DFT results

At the AM05 level, K₂CdSnI₆ [R3] shows an elastic constant C13 of 12.66 GPa, an elastic constant C33 of 18.44 GPa, an elastic constant C44 of 4.01 GPa, a Poisson's ratio (Hill average) of 0.384, a longitudinal speed of sound in a polycrystal of 2.326 km/s and a transverse speed of sound in a polycrystal of 1.011 km/s.

At the r²SCAN level, Al₃NP₂ [P3m1] shows an elastic constant C13 of 58.26 GPa, an elastic constant C33 of 252.7 GPa, an elastic constant C44 of 49.64 GPa, a Poisson's ratio (Hill average) of 0.281, a Vickers hardness (empirical estimate) of 8.329 GPa and a longitudinal speed of sound in a polycrystal of 8.387 km/s.